Computed values

Compound; Space group; Theory; Remark; B/G ratio; Longitudinal wave speed c_L [km s⁻¹]; Transverse sound velocity [km s⁻¹]; Mean acoustic wave velocity [km s⁻¹]; Characteristic Debye temperature Θ [K]; Minimum phonon thermal conductivity [W m-1 K-1]
La3Zn2Sb3O14; R-3m; DFT-r2SCAN; -; 2.04; 6.49; 3.54; 3.94; 498; 1.4
TiFe2Pt8; C2/m; DFT-r2SCAN; metallic, and in good metals electrons carry most of the heat; 2.90; 4.44; 2.16; 2.42; 294; 0.81
FePt8Cu2; C2/m; DFT-r2SCAN; metallic, and in good metals electrons carry most of the heat; 3.13; 4.33; 2.05; 2.30; 282; 0.79
Ti4GaAlO2; P-6m2; DFT-r2SCAN; metallic, and in good metals electrons carry most of the heat; 1.67; 7.64; 4.41; 4.90; 624; 1.7
Co7NiP4; Pm; DFT-r2SCAN; -; 2.22; 6.65; 3.53; 3.94; 534; 1.6
La6InSb; P4/mmm; DFT-r2SCAN; metallic, and in good metals electrons carry most of the heat; 1.84; 3.24; 1.82; 2.03; 190; 0.38
CaY3Rh4; P4/mmm; DFT-r2SCAN; metallic, and in good metals electrons carry most of the heat; 2.68; 4.58; 2.29; 2.57; 282; 0.70
La2MgPdO6; P2_1/c; DFT-r2SCAN; -; 2.01; 6.12; 3.35; 3.73; 481; 1.3